Computed values

Within PBEsol, the (001) surface of CsI3 (Pnma) (5.0 Å film) is found to have an ionisation energy of 6.05 eV. Within PBEsol, tetragonal Ge1 O8 Si1 Ta1 Y1 (I$\bar{4}$) is found to have an average volume per atom of 10.2 Å3/atom. the tetragonal Co1 Fe2 Ni1 (110) surface (P4/mmm) (5.1-Å-thick slab) was studied in LDA, where its net magnetic moment μ equals 1.74 μB/atom. Within PBE, cubic Ge1 Pb1 (F$\bar{4}$3m) is found to have a formation enthalpy of 0.23 eV/atom. Measurements on bulk NbSi2 (phase not stated) find a band gap of 0 eV (metallic, no gap). Within PBE, the C11b niobium disilicide (001) surface (I4/mmm) (8.2-Å-thick slab) is found to have a calculated energy gap of 0.00 eV. In substituting for Pt in C15 CaPt2 (Fd-3m) (1 in 16) was studied in r²SCAN+rVV10 (remark: doubtful: it includes the strain energy of another functional's geometry), where its substitution energy E$_{sub}$ equals 0.41 eV. A neutral Ni-on-Nb antisite in cubic Nb1 Ni1 Si1 (F$\bar{4}$3m) (24-site supercell) was studied in PBEsol, where its density of states N(E) averaged over approximately E$_F$ ± 0.4 eV equals 0.616 states/eV per atom. dhcp aluminium (P6$_3$/mmc) was studied in PBEsol, where its a equals 2.837 Å and its length of lattice vector c equals 9.325 Å. Within PBEsol, an As atom occupying a S lattice site in rhombohedral Be5 O4 S1 (R3m) (1 in every 4 substituted) is found to have a calculated occupied-unoccupied gap of 0.000 eV. A Cl atom occupying an O lattice site (site 3 of 3) in orthorhombic ordered Ge$_{0.25}$Sn$_{0.75}$O$_2$ (Immm) (1 in every 16 substituted) was studied in PBEsol (remark: doubtful: it includes the strain energy of another functional's geometry), where its substitution energy E$_{sub}$ equals 3.73 eV. A sheet of CdI2-type magnesium dibromide (2L) was studied in PBE, where its E$_{vac}$ − E$_{CBM}$ equals 2.62 eV. A sheet of rhombohedral Hg1 Pb1 Te2 (R3m) (2L) was studied in SCAN (remark: doubtful), where its ionisation energy equals 5.26 eV.